DFT results

## single Cu adatom at a close-packed step on Cu(100) with Zn in every other edge site
transition-state theory on r²SCAN+rVV10 results
remark: this method missed its lab check on barriers; the added element's arrangement is assumed
downhill hop rate across the step edge, per path, 25 °C: 0.0048 s⁻¹
downhill hop rate across the step edge, per path, 100 °C: 4.8 s⁻¹
downhill hop rate across the step edge, per path, 250 °C: 13000 s⁻¹
downhill hop rate across the step edge, per path, 400 °C: 980000 s⁻¹

## Ru monomer at an A step (square microfacet) on Ir(111)
transition-state theory on PBEsol with r²SCAN+rVV10's prefactor results
remark: the same calculation in r2SCAN+rVV10 missed its lab check on barriers; functionals disagree on its spin
downhill hop rate across the step edge, per path, 25 °C: 1.1 s⁻¹
downhill hop rate across the step edge, per path, 100 °C: 340 s⁻¹
downhill hop rate across the step edge, per path, 250 °C: 230000 s⁻¹
downhill hop rate across the step edge, per path, 400 °C: 8.4e+06 s⁻¹

## a single Rh adatom at an A step (with a square microfacet), with Zn in every second site of its edge, of Rh(111)
transition-state theory on PBEsol results
remark: the same calculation in r2SCAN+rVV10 missed its lab check on barriers; the added element's arrangement is assumed
downhill hop rate across the step edge, per path, 25 °C: 2e-06 s⁻¹
downhill hop rate across the step edge, per path, 100 °C: 0.0085 s⁻¹
downhill hop rate across the step edge, per path, 250 °C: 120 s⁻¹
downhill hop rate across the step edge, per path, 400 °C: 23000 s⁻¹

## isolated Ta adatom at a close-packed step edge of Mo(110)
transition-state theory on PBEsol with r²SCAN+rVV10's prefactor results
remark: the same calculation in r2SCAN+rVV10 missed its lab check on barriers
downhill hop rate across the step edge, per path, 25 °C: 2.2e-17 s⁻¹
downhill hop rate across the step edge, per path, 100 °C: 1.4e-11 s⁻¹
downhill hop rate across the step edge, per path, 250 °C: 6.1e-05 s⁻¹
downhill hop rate across the step edge, per path, 400 °C: 0.29 s⁻¹